[HISS] wurtzite GaN (P63mc), interstitial Ru, net spin 0 μB at charge +2 and 1 μB at charge +1 (remark: one charge is never the lowest (negative U); such values missed their lab check): lattice relaxation energy in charge state +2, starting from the relaxed structure of charge state +1 = 1.00 eV, Huang–Rhys factor in charge state +2, starting from the geometry of charge state +1 = 26, effective vibrational energy ħΩ of the charge +2 state along the +2/+1 configuration coordinate = 36 meV, lattice relaxation energy in charge state +1, starting from the relaxed structure of charge state +2 = 0.95 eV, Huang–Rhys factor in charge state +1, starting from the geometry of charge state +2 = 25, effective vibrational energy ħΩ of the charge +1 state along the +2/+1 configuration coordinate = 34 meV